Calculated properties

At the HSE06 level, Sr3VPO8 (R3m, no. 160) (at 10 GPa) shows a (V − V0)/V0 of -8.772 %.
At the r²SCAN level, 8H-SiC (P63mc, no. 186) (at 4 GPa) shows a (V − V0)/V0 of -1.686 %.
According to r²SCAN, wurtzite CdS (at 3 GPa) has a (V − V0)/V0 of -4.345 %.
According to HSE06, MgHgTe2 (Pmn21) (at 4 GPa) (remark: doubtful: two programs disagree under PBEsol) has a (V − V0)/V0 of -8.216 %.
At the r²SCAN level, Hf6PtAl2 intermetallic (P-62m, no. 189) (at 8 GPa) shows a (V − V0)/V0 of -5.388 %.
According to r²SCAN, the cesium potassium bismuth fluoride CsK2BiF6 (R3, no. 146) (at 6 GPa) has a (V − V0)/V0 of -17.89 %.
According to r²SCAN, the yttrium silver oxide YAgO2 (P63/mmc, no. 194) (at 16 GPa) has a (V − V0)/V0 of -10.65 %.
According to r²SCAN+D3(BJ), ordered In0.75Ga0.25Se0.5S0.5 (R3m, no. 160) (at 6 GPa) has a (V − V0)/V0 of -12.31 %.
According to r²SCAN, the strontium calcium oxide SrCa2O3 (P-3m1, no. 164) (at 6 GPa) has a (V − V0)/V0 of -4.868 %.
At the r²SCAN level, the magnesium sulfide MgS (P42/mnm, no. 136) (at 2 GPa) shows a (V − V0)/V0 of -3.474 %.
According to HSE06+D3, F (R-3m, no. 166) (at 2 GPa) (remark: doubtful: two programs disagree under rVV10) has a (V − V0)/V0 of -16.74 %.
According to r²SCAN, ordered Ga0.5Al0.5N (P4/nmm, no. 129) (at 2 GPa) has a (V − V0)/V0 of -0.751 %.
According to r²SCAN, ScAl2N3 (I-4m2) (at 10 GPa) has a (V − V0)/V0 of -4.783 %.
At the r²SCAN level, B3N2As (P3m1, no. 156) (at 4 GPa) shows a (V − V0)/V0 of -1.636 %.
According to r²SCAN, the calcium bismuth zirconium oxide CaBi2ZrO6 (R3, no. 146) (at 4.5 GPa) has a (V − V0)/V0 of -5.189 %.
According to r²SCAN+D3(BJ), the zirconium vanadium iodide ZrVI6 (P-31m, no. 162) (at 2 GPa) (remark: not the ground state) has a (V − V0)/V0 of -10.51 %.